Calculated properties

Compound & Case & Method & Remark & Log10 of the net rate per site in s⁻¹, ignoring competing reactions (150 °C) & Log10 of the net rate per site in s⁻¹, ignoring competing reactions (250 °C) & Log10 of the net rate per site in s⁻¹, ignoring competing reactions (350 °C) \\
\hline
a-SiO$_2$ with an OH site density of 4.1 sites/nm² & reaction RuCpEt(CO)2 → Ru(C5H5)Et(CO)* + CO (RuCpEt(CO)2 = dicarbonyl(cyclopentadienyl)(ethyl)ruthenium) at a full inhibitor layer of (dimethylamino)trimethylsilane (bound by SiMe3(NMe2) + H* → SiC3H9* + C2H7N; 2.8 per nm²), less one molecule per cell,, at a gas pressure of 10 Pa, in a 1.45 nm² simulation cell & transition-state theory on r2SCAN+rVV10 & not checked against measurements; one patch of a glass that a learned potential made; the slab has a lower form; with estimated vibrations & -21.3 & -17.5 & -14.8 \\